Simulation summary

Q: What does ωB97M-V without VV10//ωB97X-D3(BJ) give for gaseous SiF3(NHMe) (name: trifluoro(methylamino)silane)?
A: The dipole moment μ is 2.99 D.

Q: What does LDA give for Pbcn-phase HfO2 with In and Nb substituting 6.25% and 6.25% of the cations, respectively (no applied stress, one SQS realization with cell contents Hf28In2Nb2O64) (remark: not checked against measurements)?
A: The energy relative to the polar orthorhombic Pca2_1 phase is 106.1 meV per formula unit.

Task: estimate the ωB97M-V//ωB97X-D3(BJ) result for formation of the F⁺ fragment ion from gaseous AgF2⁺ by neutral loss of AgF (remark: not checked against measurements; a ground state's spin is unsure).
Answer: dissociation energy at 0 K 7.11 eV

Q: What does transition-state theory on r2SCAN+rVV10 give for the etch step (*O)2SiF2 + ClF3(g) → (*O)SiF3 + *OClF2 (ClF3 breaking the Si-O back bond) on α-quartz SiO2(0001) with 9.7 F per nm² (simulation cell with a 1.44 nm² cross-section parallel to the surface) (remark: this method missed its lab check on barriers; a lower path may exist)?
A: The log10 of the reaction rate per free site (s⁻¹) from the gas at 1 Torr and 25 °C is -17.9, the log10 of the reaction rate per free site (s⁻¹) from the gas at 1 Torr and 250 °C is -10.4, the log10 of the reaction rate per free site (s⁻¹) from the gas at 1 Torr and 600 °C is -6.1, the log10 of the rate coefficient in s⁻¹ for crossing the activation barrier from the adsorbed state, 25 °C is -11.8, the log10 of the rate coefficient in s⁻¹ for crossing the activation barrier from the adsorbed state, 250 °C is -2.4 and the log10 of the rate coefficient in s⁻¹ for crossing the activation barrier from the adsorbed state, 600 °C is 2.7.